Calculated properties

With r²SCAN+rVV10, we obtain for a CsB2C4N(100) slab [No. 38] a surface energy γ of 0.41 J/m^2.

Calculations on the (001) surface of Na11Zr24N36 [Pmmm] with r²SCAN yield a surface energy γ of 0.90 J/m^2.

With r²SCAN, we obtain for an antiperovskite Mg3BiN(100) slab a surface energy γ of 0.91 J/m^2.

Calculations on a Ba8SnO6(001) slab [No. 139] with r²SCAN yield a surface energy γ of 0.33 J/m^2.

Calculations on an InGaTe3(111) slab [No. 9] with r²SCAN+rVV10 (remark: may be polar) yield a surface energy γ of 0.47 J/m^2.

Calculations on a Ba6Ca6Mg(CO3)13(12-32) slab [No. 146] with r²SCAN (remark: perhaps lowered by a distortion) yield a surface energy γ of 0.70 J/m^2.

Calculations on a Tl2Mn2O7(110) slab [No. 227] with r²SCAN yield a surface energy γ of 1.16 J/m^2.

Calculations on an ordered Ge0.4375Si0.5625(10-1) slab [No. 1] with r²SCAN (remark: may be polar) yield a surface energy γ of 1.39 J/m^2.

Calculations on an ordered ZnSe0.875S0.125(100) slab [No. 216] with r²SCAN yield a surface energy γ of 0.61 J/m^2.

Calculations on a Cs2NaBiO3(110) slab [No. 198] with r²SCAN yield a surface energy γ of 0.26 J/m^2.

Calculations on a Cs2NaInCl6(100) slab [No. 225] with r²SCAN+rVV10 yield a surface energy γ of 0.32 J/m^2.

With r²SCAN, we obtain for an YZr2(0001) slab [No. 191] a surface energy γ of 1.59 J/m^2.

With r²SCAN, we obtain for a Rb3Nd3SeS5(11-20) slab [No. 173] a surface energy γ of 0.49 J/m^2.

With r²SCAN+U+rVV10, we obtain for a KVO3(130) slab [No. 57] (remark: perhaps lowered by a distortion) a surface energy γ of 0.46 J/m^2.

Calculations on the (0001) surface of Ta2C [R-3m] with r²SCAN yield a surface energy γ of 2.84 J/m^2.

Calculations on the (021) surface of LaCu3S3 [Pnma] with r²SCAN+rVV10 yield a surface energy γ of 0.85 J/m^2.

With r²SCAN, we obtain for a FeRh6B3(100) slab [No. 8] a surface energy γ of 2.07 J/m^2.

Calculations on a Cs3WAsSe3(011) slab [No. 62] with r²SCAN yield a surface energy γ of 0.17 J/m^2.

With r²SCAN, we obtain for a SrLa2O4(311) slab [No. 227] (remark: perhaps lowered by a distortion) a surface energy γ of 0.91 J/m^2.

Calculations on the (100) facet of K2(NO2)(NO3) [No. 11] with r²SCAN yield a surface energy γ of 0.22 J/m^2.

With r²SCAN, we obtain for a PdAl3(111) slab [No. 63] a surface energy γ of 1.07 J/m^2.

With r²SCAN, we obtain for the (001) surface of GaSi2C4P [I-42m] a surface energy γ of 2.31 J/m^2.

With r²SCAN, we obtain for the (211) surface of LaIn3 [Pm-3m] a surface energy γ of 0.67 J/m^2.

Calculations on a Ca4P2O(213) slab [No. 122] with r²SCAN+rVV10 (remark: perhaps lowered by a distortion) yield a surface energy γ of 0.79 J/m^2.